First-principles data

- hydroxylated (-111)-oriented monoclinic ZrO2 with 4.5 bridging OH nm⁻², plus 3.0 adsorbed HF nm⁻², 1.33 nm² surface cell: r2SCAN+rVV10 (remark: a rebuilt layer, which a real surface needn't reach; from a provisional projection) mean ICOHP of the intact back bonds to Zr before the modification (surface O bonded to 1 H of the added atoms) -4.12 eV, mean ICOHP of the intact back bonds to Zr after the modification (surface O bonded to 1 H of the added atoms) -2.87 eV